DFT results

| Crystal | Symmetry | Theory | ρλ along the c-axis [10⁻¹⁶ Ω m²] |
|---|---|---|---|
| Nb2ZrCN2 | I4/mmm | PBEsol | 14.18 |
| HfTi2CN2 | P-3m1 | PBEsol | 13.15 |
| LaAl2Ge2 | P-3m1 | PBE | 68.80 |
| ThCr2Si2-type LaPd2As2 | - | PBE | 13.45 |
| Hf2ZrC2N | P-3m1 | PBEsol | 25.09 |
| HfZrTiN3 | P3m1 | PBE | 9.105 |
| CuAl | R-3m | PBE | 9.442 |
| SnPbGe2 | R3m | PBEsol | 71.13 |